First-principles data

ordered Ge$_{0.1}$Si$_{0.9}$ (I$\bar{4}$m2), -1.6% uniaxial strain along [100] by DFT-PBEsol (remark: doubtful: the gap is so narrow that the bands may be inverted) -> m$_e$* 0.26 m0
ferroelectric LiNbO3 (R3c), +4.5% shear strain between [1-100] and [0001] by DFT-PBE -> m$_e$* 1.19 m0
HfZrO4 (Pc) by DFT-PBEsol (remark: doubtful) -> m$_e$* 1.76 m0
Ta3VO10 (Cm) by DFT-PBE (remark: doubtful) -> m$_e$* 0.91 m0
Al$_2$GaP$_2$As (Imm2) by DFT-r2SCAN (remark: doubtful) -> m$_e$* 0.34 m0
ordered GeS$_{0.5}$Te$_{0.5}$ (Cm), -2% biaxial strain in the (100) plane by DFT-PBE (remark: doubtful) -> m$_e$* 0.19 m0
ordered In$_{0.5}$Sc$_{0.5}$N (P3m1) by WC -> m$_e$* 0.19 m0
HfZnCu$_2$Se$_4$ (I$\bar{4}$), -2% uniaxial strain along [001] by DFT-PBEsol -> m$_e$* 0.54 m0
TiZrCa$_2$O$_6$ (Pmm2) by DFT-PBE (remark: doubtful) -> m$_e$* 1.03 m0
TaBiBa$_2$O$_6$ (C2/m) by DFT-PBE -> m$_e$* 0.49 m0
ordered GaP$_{0.5}$As$_{0.5}$ (P$\bar{4}$m2), +1% biaxial strain in the (100) plane by DFT-PBEsol -> m$_e$* 0.06 m0
Mg3CdO4 (Pm-3m), on the lattice of Mg3NiO4 by DFT-r2SCAN -> m$_e$* 0.33 m0
CdSnO3 (C2/m), +2.4% uniaxial strain along [010] by DFT-r2SCAN -> m$_e$* 0.21 m0
InAlO3 (Cm), +1.6% biaxial strain in the (010) plane by DFT-PBEsol -> m$_e$* 0.25 m0
SnTiBa$_2$O$_6$ (P4/mmm), +3% uniaxial strain along [110] by LAK (remark: doubtful) -> m$_e$* 0.81 m0
ordered Zr$_{0.25}$Ti$_{0.75}$O$_2$ (Cm) by DFT-PBE (remark: doubtful) -> m$_e$* 2.26 m0
Sn$_2$HfGeO$_8$ (Cmm2), +3% uniaxial strain along [100], other dimensions held by DFT (LDA) -> m$_e$* 0.27 m0
MoWSeTe$_2$S (P3m1), +1.5% biaxial strain in the (0001) plane, other dimensions held by DFT-r2SCAN -> m$_e$* 0.81 m0
anti-K2NiF4-type Ca$_4$As$_2$O, +1% uniaxial strain along [001] by DFT-PBE -> m$_e$* 0.27 m0
berlinite (aluminum orthophosphate) (P3$_1$21), -1.5% uniaxial strain along [11-20] by DFT (LDA) -> m$_e$* 0.51 m0
Al$_4$ScYN$_6$ (Cm), on the lattice of YScGa4N6 by DFT-PBEsol -> m$_e$* 0.86 m0
paraelectric antimony sulphoiodide by rev-vdW-DF2 -> m$_e$* 0.33 m0
B$_3$Al$_2$As$_5$ (C2) by DFT-PBE -> m$_e$* 0.36 m0
TaLiF$_3$ (R$\bar{3}$) by DFT-PBEsol (remark: doubtful) -> m$_e$* 0.22 m0